DFT results

Calculations on a surface Ga atom (bonded to 4 O, and to F of the adsorbate; 1.9 Å below the adsorbate-free surface's top heavy atom) beside reacted CF2 (split into CF (on Ga and O) and F (on Ga and Zn)) on bare a-InGaZnO4 (θ = 0.86 nm⁻²) with HSE06 ΔSCF on r2SCAN+rVV10 geometries (remark: its lab check passed, but had no case like this; one small patch, and a learned potential made the glass; other products may be lower) yield a core-level Ga 2p3/2 binding-energy shift (relative to the substrate's own line) of 0.78 eV.

Calculations on a surface Ga atom (bonded to 3 N, and to N of the adsorbate; level with the adsorbate-free surface's top heavy atom; Ga-N 1.87 to 1.98 Å, Ga-adsorbate N 2.04 Å; one of 2 alike) beside the adsorbed product of the step Hf(NMe2)4 → Hf(NMe2)3* + NMe2* on clean GaN(10-10) slab (θ = 1.01 nm⁻²) with PBEsol ΔSCF on r2SCAN+rVV10 geometries (remark: its lab check passed, but had no case like this; the product may have lower forms) yield a core-level Ga 2p3/2 binding-energy shift (relative to the substrate's own line) of 0.06 eV.